{"formula": "In3SnBi", "sg": "C2/m", "case": "(001) surface, 10.6 Å film", "xc": "DFT (r2SCAN)", "remark": "doubtful: it includes the strain energy of another functional's geometry", "surface formation energy [J/m^2]": 0.3}